crystal & symmetry & functional & formation energy [eV per atom] \\
\hline
EuTaO4 & C2/c & r²SCAN & -3.3 \\
MnBi$_2$Se$_4$ & C2/m & r²SCAN+rVV10 & -0.6 \\
Al$_2$Ca$_3$Ge$_3$O$_{12}$ garnet & - & r²SCAN & -2.8 \\
HfZr2N4 & Cmcm & r²SCAN & -1.8 \\
NaLa2(CO3)3F & P-6m2 & r²SCAN & -2.6 \\
Nb$_2$TaO$_6$ & P4$_2$/mnm & r²SCAN & -2.8 \\
Cl1 Er1 H2 O2 & P2$_1$/m & r²SCAN+rVV10 & -2.4 \\
TeS$_2$O$_8$ & C2/m & r²SCAN+rVV10 & -1.1 \\